Computed values

[PBEsol on HSE06 geometries] α-quartz silica (space group P3_221), B_Si–H_i pair, charge -1, spin 1/2, about C1 symmetry, nucleus: H with 6 O at 2.21 to 2.49 Å and 2 Si at 2.37 to 2.47 Å, part of the defect and with the most spin (remark: this charge is never the stable one): ¹H isotropic hyperfine coupling constant = 1310 MHz, electron–nuclear dipolar coupling A_dip of ¹H (A∥ = A_iso + 2A_dip) = 3.25 MHz, integrated spin magnetization in the atom's Voronoi volume = 0.773 electrons
[r²SCAN on HSE06 geometries] 3C-silicon carbide, V_Si–H_i pair, 3C polytype, charge -1, spin 1, about C3v symmetry, nucleus: H with 1 C at 1.10 Å, part of the defect, 2.5 Å from the atom with the most spin: ¹H isotropic hyperfine coupling constant = 0.45 MHz, electron–nuclear dipolar coupling A_dip of ¹H (A∥ = A_iso + 2A_dip) = 0.66 MHz, integrated spin magnetization in the atom's Voronoi volume = 0.034 electrons
[DD-PBE0 on HSE06 geometries] alpha-aluminum oxide, V_Al–H_i pair, charge -1, spin 1/2, about C1 symmetry, nucleus: H with 1 O at 0.98 Å, part of the defect, 2.49 Å from the atom with the most spin: ¹H isotropic hyperfine coupling constant = -0.27 MHz, electron–nuclear dipolar coupling A_dip of ¹H (A∥ = A_iso + 2A_dip) = 5.20 MHz, integrated spin magnetization in the atom's Voronoi volume = 0.005 electrons
[r²SCAN on HSE06 geometries] o-hafnia (space group Pca2_1), H_i center, charge 0, spin 1/2, about C1 symmetry, nucleus: H with 1 O at 1.05 Å and 3 Hf at 2.30 to 2.54 Å, part of the defect and with the most spin (remark: this charge is never the stable one; the electron may be partly the host's own): ¹H isotropic hyperfine coupling constant = 70.4 MHz, electron–nuclear dipolar coupling A_dip of ¹H (A∥ = A_iso + 2A_dip) = 22.6 MHz, integrated spin magnetization in the atom's Voronoi volume = 0.273 electrons